| compound | system | functional | remark | XPS binding energy of Al 2p with respect to the Fermi level, calibrated to a single experimental line [eV] |
|---|---|---|---|---|
| monoclinic HfO2(001) sandwiched between Ti3AlC(001) electrodes | Al atom (bonded to 1 O at 1.88 Å, 1 N at 2.00 Å and 3 Ti at 2.81 to 2.98 Å; bonded to the added N; in the electrode's outer plane) at interstitial N (0.4 Å outside the electrode's outer plane) in a stack | PBEsol ΔSCF on r2SCAN geometries | atoms' shifts narrowly missed their lab check; one small model of the interface; the stack's own moments are left out | 73.50 |